DFT results

Zr3Au2Zn4(001) surface in C2/m, No. 12, 14.0 Å film
functional: HISS
remark: doubtful: it includes the strain energy of another functional's geometry
E_surf: 1.50 J m-2

Hf4NiSn in P4/mcc, No. 124
functional: vdW-DF3-opt2
computed band gap E_g: 0.00 eV

V2Ir3Al in P4/mmm, No. 123, cadmium on the aluminum site, 1 in 4
functional: PBEsol
remark: doubtful
ΔE_sub: 2.64 eV

Hf2Si in I4/mcm, No. 140, palladium on the silicon site, 1 in 8
functional: r²SCAN
unit-cell parameter a: 6.553 Å
unit cell dimension c: 5.207 Å
average distance from the dopant site to its 10 nearest neighbors: 2.781 Å
relative change in volume per atom: 0.922 %

Hf2N2Se(100) surface in Immm, No. 71, 7.1 Å film
functional: MS2
valence band maximum below the vacuum level: 4.20 eV

SrRh2Al2(100) surface in P4/nmm, No. 129, 4.3 Å film
functional: LDA
remark: doubtful: it includes the strain energy of another functional's geometry
E_surf: 1.45 J m-2

Sc2CdSnO6 in R3, No. 146, titanium on the scandium site (site 2 of 2), 1 in 8
functional: mBEEF
remark: doubtful: it includes the strain energy of another functional's geometry
ΔE_sub: 2.44 eV

NbPd(110) surface in P4/mmm, No. 123, 7.9 Å film
functional: r²SCAN
average nearest-neighbor distance: 2.732 Å
extent of the slab's atomic coordinates along the surface normal: 5.809 Å
min. internuclear distance: 2.730 Å

AgCrTe2(11-20) surface in R-3m, No. 166, 7.9 Å film
functional: MGGAC
valence band maximum below the vacuum level: 5.46 eV

K2CdSnS4 in I-42m, No. 121
functional: optB88-vdW
computed band gap E_g: 2.29 eV
measured: K2CdSnS4 (monoclinic): band gap 2.2 eV

Y5RhPd4 in P4/mmm
functional: PET-OMat-S (machine-learned potential)
elastic constant C44: 31.50 GPa
VRH Poisson's ratio: 0.344
longitudinal sound velocity v_l (polycrystalline): 4.191 km s⁻¹
v_t (polycrystal): 2.042 km s⁻¹
θ_D from the mean sound velocity: 245.9 K

Y3Au2Zn(110) surface in P4/mmm, No. 123, 10.1 Å film
functional: HSEsol
computed band gap E_g: 0.00 eV

Ti2CoGa3(10-10) surface in P63/mmc, No. 194, 8.7 Å film
functional: r²SCAN
average nearest-neighbor distance: 2.561 Å
extent of the slab's atomic coordinates along the surface normal: 7.627 Å
min. internuclear distance: 2.426 Å

MgScHf, (100) thin film, about 8 Å thick, with Zn for the outermost Mg
functional: HSE12+SOC
N(E) within ~0.2 eV of E_F: 0.616 states/eV per atom

MgPtNiAl in F-43m, No. 216, neutral platinum vacancy, 32-atom cell
functional: LDA
N(E) within ~0.4 eV of E_F: 0.425 states/eV per atom

Ta4NbV3C4 in P3m1, neutral C interstitial, 48-atom cell, from the pure elements
functional: r2SCAN+SOC
defect formation energy: -0.62 eV

Re2SSe3 in P-1, P substituting for Se (site 2 of 3), 1 in 18
functional: r2SCAN+D3(BJ)-ATM
M_tot per cell: 1 μ_B
maximum spin magnetic moment on a single atom: 0.385 μ_B

Mg3PdCu in Cmcm
functional: PET-OMat-S (machine-learned potential)
formation energy from the elements: -0.34 eV atom⁻¹

La3InGe in Fmmm, No. 69
functional: r2SCAN+SOC
N(E) within ~0.4 eV of E_F: 0.787 states/eV per atom

Ge9Si5 in Imm2, No. 44, phosphorus on the germanium site (site 1 of 9), 1 in 18
functional: PBEsol
unit-cell parameter a: 3.965 Å
cell length b: 3.950 Å
unit cell dimension c: 38.74 Å
average distance from the dopant site to its 4 nearest neighbors: 2.374 Å
relative change in volume per atom: -0.834 %

PbClBr(001) surface in Pnma, No. 62, 13.7 Å film
functional: GW (G₀W₀@PBEsol)
computed minimum vertical band gap: 4.590 eV

Ag3Al(11-20) surface in R-3m, No. 166, 7.2 Å film
functional: EAM (force field)
E_surf: 1.10 J m-2

CoGa2Al6 in P-62m, No. 189
functional: LDA
N(E) within ~0.2 eV of E_F: 0.266 states/eV per atom

In4GaAs4Sb in Cm, No. 8, neutral arsenic vacancy (site 2 of 4), 30-atom cell
functional: HSE06
computed occupied-unoccupied gap: 0.000 eV

ordered Mg0.8Cd0.2Te in Cm, No. 8, neutral magnesium vacancy (site 3 of 4), 30-atom cell, from the pure elements
functional: LAK
remark: doubtful: it includes the strain energy of another functional's geometry
defect formation energy: 4.12 eV

CdHg4SeTe4(100) surface in Imm2, No. 44, 9.1 Å film
functional: HISS
valence band maximum below the vacuum level: 5.71 eV

Mg2Pb3S3Se2(11-20) surface in R-3m, No. 166, 8.0 Å film
functional: AM05
valence band maximum below the vacuum level: 4.93 eV

Al5N2PSbAs in Cm, No. 8
functional: SevenNet-l3i5 (machine-learned potential)
remark: doubtful: the cell and its end members may not have kept one structure
alloy formation enthalpy from the Imm2 parent compounds Al5N2PAs2 and Al5N2PSb2: 8.807 meV atom⁻¹

Ti2Co3Ir2Pt in C2/m
functional: LDA (VWN)
remark: doubtful: it includes the strain energy of another functional's geometry
alloy formation enthalpy from the R-3m parent compounds Ti2Co3Ir3 and Ti2Co3Pt3: -12.13 meV atom⁻¹

BaCuSeF in P4/nmm, (100) surface, 8.3 Å film
functional: LDA
E_vac − E_CBM: 2.36 eV

TiMnRuAl in F-43m, No. 216
functional: PBEsol
remark: without LO-TO splitting
top zone-centre optical mode: 337 cm^-1

Ga6AlAs7 in I-4m2, P substituting for As (site 4 of 4), 1 in 14
functional: PBEsol+D3(BJ)
remark: doubtful: it includes the strain energy of another functional's geometry
ΔE_sub: -0.20 eV